| Formula | Space group | Case | Functional | Result |
|---|---|---|---|---|
| HgZnSTe | P3m1 | +0.75% biaxial strain in the (0001) plane | revPBE | energy relative to the unstrained cell 0.936 meV/atom; mean in-plane stress, positive in tension 0.681 GPa |
| β-tin nitride | - | uniaxial strain ε = -2% along [0001] | PBE | energy relative to the unstrained cell 4.766 meV/atom; uniaxial stress, positive in tension -4.443 GPa |
| high quartz (silica) | - | uniaxial strain ε = +0.75% along [1-100] | non-SCC DFTB (tight binding) | energy relative to the unstrained cell 0.283 meV/atom; uniaxial stress, positive in tension 0.942 GPa |
| SnPbGe2 | P-4m2, No. 115 | (110) plane strained biaxially by -1.5% | MACE-MPA-0 (machine-learned potential) | energy relative to the unstrained cell 1.833 meV/atom; mean in-plane stress, positive in tension -0.655 GPa |
| PbZnTe2 | - | nanosheet, biaxially strained in plane by -0.5% | revPBE+D3(BJ) | energy relative to the unstrained cell 0.404 meV/atom; mean in-plane stress, positive in tension -0.312 N/m |
| rock-salt titanium nitride | Fm-3m, No. 225 | (110) biaxial strain, ε_∥ = +1.5%, ε_⊥ = 0 | GFN1-xTB (tight binding) | energy relative to the unstrained cell 8.171 meV/atom; mean in-plane stress, positive in tension 7.482 GPa |
| BaCaTi2O6 | P4/mmm, No. 123 | uniaxial strain ε = +0.8% along [110] | rigid-ion Morse (force field) | energy relative to the unstrained cell 0.611 meV/atom; uniaxial stress, positive in tension 2.012 GPa |
| Ba3ZrTi2O9 | Pmm2 | -1.6% uniaxial strain along [010] | PBEsol | energy relative to the unstrained cell 2.850 meV/atom; uniaxial stress, positive in tension -4.110 GPa |